Simulation summary

zincblende GaP, O(P)-Mg(Ga) complex, charge -1, spin 1/2, about Cs symmetry, nucleus: P with 4 Ga at 2.35 to 2.36 Å, 5.95 Å from the atom with the most spin, mean of 2 alike; PBEsol on HSE06 geometries (remark: the isotropic part lacks core polarization; in a test radical the isotropic part was over 25% off the all-electron value); isotropic ³¹P hyperfine coupling constant 74.3 MHz; anisotropic part of the ³¹P hyperfine tensor, (A∥ − a_iso)/2 5.59 MHz
luzonite-type Ga3AlAs4, Sr(Al), ordered phase of the alloy; r2SCAN meta-GGA (remark: this charge state isn't settled); closest strontium–arsenic distance, charge state +1 2.81 angstrom; off-center displacement of Sr (charge state +1) 0.91 angstrom
interstitial B at the Σ9 (221)[1-10] symmetric tilt grain boundary in fluorite CoSi2, most stable site, solute coverage of 1 atom per 1.27 nm²; r2SCAN meta-GGA; Bader charge of the boron solute -1.95 e
monoclinic HfO2, Sn(Hf)-S(O) complex, charge -1, spin 1/2, on the O site with 3 Hf at a mean 2.08 Å, about C1 symmetry, nucleus: O with 2 Hf at 2.01 to 2.09 Å and 1 Sn at 2.04 Å, 2.04 Å from the atom with the most spin; r²SCAN on HSE06 geometries (remark: this charge is never the stable one; in a test radical the isotropic part was over 25% off the all-electron value); ¹⁷O hyperfine coupling (A_xx + A_yy + A_zz)/3 -40.9 MHz; A_dip(¹⁷O) (A∥ = A_iso + 2A_dip) -5.95 MHz
a parallel bilayer of GaSe sliding from AbbA BccB to AbbA CaaC stacking, under a vertical pressure of 2 GPa, sites lettered from the bottom, anions in capitals; r²SCAN+rVV10 (remark: not checked against measurements; the shear stress is rough); ideal interlayer shear strength 586 MPa
ZrO2:Sn (6.25 cat%) in the monoclinic P21/c phase, coherent with the (111) plane of the polar phase at +2% biaxial strain, in its own most stable orientation, one SQS supercell (Zr30Sn2O64); r²SCAN+rVV10 (remark: not checked against measurements); smallest of the three pseudocubic lattice parameters 4.975 angstrom; intermediate pseudocubic lattice constant 5.137 angstrom; longest pseudocubic lattice constant 5.334 angstrom
the reaction CH2CH* → CH2* + CH* on Sc/Si-terminated ScSi(010) (axes c < a < b); RPBE//rev-vdW-DF2; intrinsic activation energy of the surface step, from the adsorbed reactant 1.96 eV
zincblende InP, Au(i), charge state +1, free-carrier scattering neglected; HSE06 (partly with r²SCAN force constants) + T-matrix and Boltzmann transport (remark: the same calculation in r2SCAN missed its lab check on dopants that give free carriers; the defect's scattering is probably a little low; rough, as it's largely extrapolated to long waves; rough, as an atom is too loosely held to be harmonic); lattice thermal conductivity κ_L (300 K, 1e21 defects/cm³) 5.96 W/mK
amorphous indium-zinc oxide (2:1 In:Zn), In atom (bonded to 5 O; 2.83 Å from the defect) at an O vacancy (charge +2; the missing O was bonded to 3 In and 1 Zn; nearest metals In at 2.3 Å, In at 2.5 Å, In at 2.6 Å, In at 2.8 Å and Zn at 2.9 Å); LAK on r²SCAN geometries (remark: such values missed their lab check, which had only other elements; a learned potential made the glass; includes a lasting rearrangement of the glass); C_Q(¹¹⁵In) 165 MHz
gaseous PMe2(OtBu), name: (tert-butoxy)dimethylphosphine; G0W0@ωB97X-D3(BJ)//ωB97X-D3(BJ); ionisation energy of occupied level 13, counted from the highest, degenerate levels grouped 15.9 eV; ionisation energy of occupied level 14, counted from the highest, degenerate levels grouped 17.2 eV; ionisation energy of occupied level 15, counted from the highest, degenerate levels grouped 19.3 eV
otherwise H-covered AlN(0001) surface, reaction B(C2H5)3(g) + NH2* → NH(B(C2H5)2)* + C2H6(g) (exchange with a surface group; the two bonds swap partners) at a surface Al atom, H on three top atoms in four, a neighbouring Al bears H, 1.00 nm² cell; r²SCAN+rVV10 (remark: not checked against measurements; includes a rearrangement of the surface; the surface rearranged as it relaxed); initial-state adsorption energy ΔE_ads (negative if energetically favourable) -0.86 eV
β-Si3N4(0001) with 6.0 NH2 and 6.0 NH per nm², after adding 1.3 HF per nm², recoil ejection of HF from the surface, non-covalently held HF, kicked as one body along the outward surface normal, F depth 0.94 Å from the topmost atom, 1.50 nm² cell, 0 K; RPBE on r²SCAN geometries (remark: not checked against measurements); unrelaxed removal energy of neutral HF (all atoms fixed) 1.15 eV